PBEsol gives Si: the Si(001) surface with 2 Br and 1 H added, and 2 Si removed, structure ddee91 an energy from the start of -2.00 eV.